| Crystal | Symmetry | Case | Method | Remark | Result |
|---|---|---|---|---|---|
| CoNi$_{3}$Mn$_{4}$ | Im-3m | - | DFT (r2SCAN) | - | volume 12.2 Å³ per atom |
| Hg$_{2}$Cd$_{4}$SeTe$_{5}$ | P3m1 | - | SCAN | doubtful: it includes the strain energy of another functional's geometry | formation energy -0.40 eV per atom |
| Co$_{2}$NbSi$_{2}$ | I4/mmm | (100) biaxial strain, ε = +1.6% | DFT (PBEsol) | - | volume 12.7 Å³ per atom |
| MoF$_{3}$ | R-3c | - | DFT (PBEsol) | not the ground state | lowest optical phonon at the zone centre (negative if imaginary) 115.7 cm⁻¹ |
| RhPd2In3 | P4/mmm | - | DFT (r2SCAN) | - | lattice constant a 3.200 Å; lattice constant c 10.02 Å; density 10.68 g/cm³; mean distance to the nearest neighbour 2.805 Å |
| MgLu$_{3}$O | Pm-3m | (111) biaxial strain, ε = +1% | DFT (PBEsol) | - | volume 20.4 Å³ per atom |
| Nb$_{5}$VC$_{6}$ | P-3m1 | - | r²SCAN+rVV10 | - | formation energy -0.66 eV per atom |
| La$_{2}$W$_{4}$SiGe$_{3}$C$_{2}$ | I4mm | +0.8% [110] uniaxial strain | revTPSS | - | density of states within about 0.4 eV of the Fermi level 0.450 states/eV per atom |
| Co$_{2}$HfSi$_{2}$ | I4/mmm | (100) biaxial strain, ε = +1.5% | DFT-LDA | - | density of states within about 0.2 eV of the Fermi level 0.530 states/eV per atom |
| AgCuAl$_{4}$ | P4/mmm | - | MACE-MPA-0 (machine-learned potential) | - | elastic constant C44 48.00 GPa; Poisson's ratio (Hill average) 0.313; longitudinal speed of sound in a polycrystal 5.606 km/s; transverse speed of sound in a polycrystal 2.927 km/s; elastic Debye temperature 374.6 K |
| Cd$_{4}$TaNbN$_{6}$ | C2 | - | HISS | - | elastic Debye temperature 311.4 K |
| Ge$_{2}$Sn$_{4}$Se$_{5}$Te | P3m1 | - | N12 | - | lowest optical phonon at the zone centre (negative if imaginary) 28.08 cm⁻¹ |